Calculated properties

Formula, Symmetry, System, Method, Result
rhombohedral LaAlO3, -, sheared by +2.4% between the [1-100] and [11-20] axes, HSE06, mean NN distance 2.013 angstrom; minimum first-shell distance around La 2.472 angstrom; maximum first-shell La–neighbour separation r_max 2.942 angstrom
rhombohedral Ti2W2C3, No. 160, -, PBEsol, mean atomic volume 11.1 Å³/atom
orthorhombic Hf3Ga5, No. 47, -, HSE06, density of states within about 0.2 eV of the Fermi energy 0.337 states/eV per atom
rhombohedral BeHg2ZnTe4, No. 160, -, evGW0@r2SCAN, calculated lowest direct bandgap 1.151 eV
HgZnSSe, R3m, +3% biaxial strain in the (0001) plane, PBEsol, mean atomic volume 24.7 Å³/atom
cubic In6Al2O, No. 225, -, LDA, density of states within about 0.2 eV of the Fermi energy 0.458 states/eV per atom
Nb3Mo3PbGe, R3, -, WC, calculated band gap 0.00 eV
chalcopyrite MgSiP2, I-42d, -3% uniaxial strain along [110], MS-B86bl, hole effective mass (harmonic mean over directions) 0.417 m₀